At the r²SCAN level, InAuNb6 (#200) shows a plasma frequency of 3.53 eV, a rms Fermi velocity of 2.44 ×10⁵ m/s and a resistivity times mean free path of 10.8 ×10⁻¹⁶ Ω m².
At the r²SCAN level, Ga2Au4La3 (#12) shows a plasma frequency of 3.56 eV, a rms Fermi velocity of 3.98 ×10⁵ m/s, a resistivity times mean free path of 17.0 ×10⁻¹⁶ Ω m², a lowest plasma frequency of 3.25 eV, a highest plasma frequency of 3.76 eV and a resistivity times mean free path along best axis of 16.4 ×10⁻¹⁶ Ω m².
According to r2SCAN+rVV10, ZnCuAgGeTe4 (#82) has a plasma frequency of 0.53 eV, a rms Fermi velocity of 2.86 ×10⁵ m/s, a resistivity times mean free path of 535 ×10⁻¹⁶ Ω m², a lowest plasma frequency of 0.51 eV, a highest plasma frequency of 0.54 eV and a resistivity times mean free path along best axis of 531 ×10⁻¹⁶ Ω m².
At the r²SCAN level, In2Cu (#70) shows a plasma frequency of 7.11 eV, a rms Fermi velocity of 11.1 ×10⁵ m/s, a resistivity times mean free path of 11.5 ×10⁻¹⁶ Ω m², a lowest plasma frequency of 6.66 eV, a highest plasma frequency of 7.55 eV and a resistivity times mean free path along best axis of 10.5 ×10⁻¹⁶ Ω m².
At the r²SCAN level, GaCu7 (#225) shows a plasma frequency of 7.63 eV, a rms Fermi velocity of 10.0 ×10⁵ m/s and a resistivity times mean free path of 8.81 ×10⁻¹⁶ Ω m².
According to r²SCAN, PdCaN (#131) has a plasma frequency of 4.41 eV, a rms Fermi velocity of 5.52 ×10⁵ m/s, a resistivity times mean free path of 14.0 ×10⁻¹⁶ Ω m², a lowest plasma frequency of 1.14 eV, a highest plasma frequency of 5.34 eV and a resistivity times mean free path along best axis of 9.54 ×10⁻¹⁶ Ω m².
At the r²SCAN level, PdIr5Ti6 (#12) shows a plasma frequency of 2.59 eV, a rms Fermi velocity of 2.57 ×10⁵ m/s, a resistivity times mean free path of 21.4 ×10⁻¹⁶ Ω m², a lowest plasma frequency of 1.94 eV, a highest plasma frequency of 3.28 eV and a resistivity times mean free path along best axis of 13.8 ×10⁻¹⁶ Ω m².
At the r²SCAN level, GaMg2Y (#123) shows a plasma frequency of 4.90 eV, a rms Fermi velocity of 6.84 ×10⁵ m/s, a resistivity times mean free path of 14.8 ×10⁻¹⁶ Ω m², a lowest plasma frequency of 4.16 eV, a highest plasma frequency of 5.24 eV and a resistivity times mean free path along best axis of 13.1 ×10⁻¹⁶ Ω m².
At the r2SCAN+U level, MoNb2Ba3O9 (#164) shows a plasma frequency of 2.33 eV, a rms Fermi velocity of 4.34 ×10⁵ m/s, a resistivity times mean free path of 41.6 ×10⁻¹⁶ Ω m², a lowest plasma frequency of 2.02 eV, a highest plasma frequency of 2.47 eV and a resistivity times mean free path along best axis of 38.2 ×10⁻¹⁶ Ω m².
According to r²SCAN, Ti6CS2 (#12) has a plasma frequency of 2.75 eV, a rms Fermi velocity of 2.58 ×10⁵ m/s, a resistivity times mean free path of 17.7 ×10⁻¹⁶ Ω m², a lowest plasma frequency of 2.22 eV, a highest plasma frequency of 3.24 eV and a resistivity times mean free path along best axis of 12.4 ×10⁻¹⁶ Ω m².
According to r2SCAN+rVV10, InBiS2 (#166) has a plasma frequency of 4.44 eV, a rms Fermi velocity of 12.1 ×10⁵ m/s, a resistivity times mean free path of 30.2 ×10⁻¹⁶ Ω m², a lowest plasma frequency of 0.79 eV, a highest plasma frequency of 5.41 eV and a resistivity times mean free path along best axis of 20.3 ×10⁻¹⁶ Ω m².
At the r²SCAN level, PtRh2Mn (#119) shows a plasma frequency of 4.24 eV, a rms Fermi velocity of 3.56 ×10⁵ m/s, a resistivity times mean free path of 11.3 ×10⁻¹⁶ Ω m², a lowest plasma frequency of 3.11 eV, a highest plasma frequency of 4.70 eV and a resistivity times mean free path along best axis of 9.76 ×10⁻¹⁶ Ω m².
According to r²SCAN, Pd3Ba4 (#166) has a plasma frequency of 2.50 eV, a rms Fermi velocity of 4.48 ×10⁵ m/s, a resistivity times mean free path of 36.0 ×10⁻¹⁶ Ω m², a lowest plasma frequency of 2.30 eV, a highest plasma frequency of 2.60 eV and a resistivity times mean free path along best axis of 34.1 ×10⁻¹⁶ Ω m².
At the r²SCAN level, GaNiSc2 (#225) shows a plasma frequency of 3.03 eV, a rms Fermi velocity of 3.07 ×10⁵ m/s and a resistivity times mean free path of 18.4 ×10⁻¹⁶ Ω m².
At the r²SCAN level, Y2RhCu2 (C2/m) shows a plasma frequency of 3.35 eV, a rms Fermi velocity of 4.08 ×10⁵ m/s, a resistivity times mean free path of 19.0 ×10⁻¹⁶ Ω m², a lowest plasma frequency of 2.78 eV, a highest plasma frequency of 3.88 eV and a resistivity times mean free path along best axis of 14.0 ×10⁻¹⁶ Ω m².
At the r²SCAN level, Rh4Ba2Ge5 (#63) shows a plasma frequency of 0.97 eV, a rms Fermi velocity of 1.84 ×10⁵ m/s, a resistivity times mean free path of 115 ×10⁻¹⁶ Ω m², a lowest plasma frequency of 0.88 eV, a highest plasma frequency of 1.09 eV and a resistivity times mean free path along best axis of 96.4 ×10⁻¹⁶ Ω m².